| Formula | Space group | Method | Remark | Total energy with respect to the C2/m structure (form 1) [meV/atom] |
|---|---|---|---|---|
| hexagonal bismuth monoiodide | P6_3/mmc, No. 194 | PW91 | doubtful: it includes the strain energy of another functional's geometry | 710.6 |